Computed values

compound	space group	case	theory	remark	result
MoC	P-6m2	F migration by the interstitial mechanism, on the way F takes a site of C and pushes that atom out	PBEsol on rescaled r2SCAN geometries	not checked against measurements	classical energy barrier to three-dimensional migration (no ZPE) 2.62 eV; 3D diffusion barrier with r2SCAN zero-point correction 2.62 eV
N on O's site near the interface of amorphous HfO2 on amorphous InGa3Zn2O8	-	1.5 Å into the amorphous InGa3Zn2O8 from interface 1, at a site bonded to 2 Ga + 1 Hf	HISS	one site in one model; a metastable level in HSE06; the glass itself may hold the carrier; a nearby site is lower; a lower state of another sort isn't counted; includes a wider rearrangement of the stack; not converged with the cell's size; an unsure charge correction; the same calculation in HSE06 missed its lab check	thermodynamic charge-state transition energy (+3/+2) measured from the valence band top of amorphous InGa3Zn2O8 3.12 eV
rutile titania	No. 136	titanium-site palladium, charge -1, spin 1/2, about D2h symmetry, nucleus: O with 2 Ti at 1.86 to 1.87 Å and 1 Pd at 2.11 Å, 2.11 Å from the atom with the most spin, mean of 2 alike	DD-PBE0 on HSE06 geometries	-	isotropic part of the ¹⁷O hyperfine tensor -87.4 MHz; A_dip(¹⁷O) (A∥ = A_iso + 2A_dip) -9.83 MHz; ¹⁷O quadrupolar coupling constant CQ -3.42 MHz; Voronoi spin population of the atom 0.075 electrons
zinc-blende gallium(III) arsenide	-	nitrogen-oxygen pair (N_As–O_As), charge 0, spin 1/2, about Cs symmetry, nucleus: As with 4 Ga at 2.45 to 2.46 Å, 6.28 Å from the atom with the most spin, mean of 2 alike	DD-PBE0 on HSE06 geometries	this charge is never the stable one; rough, as it's sensitive to the k-mesh	⁷⁵As NQCC -6.90 MHz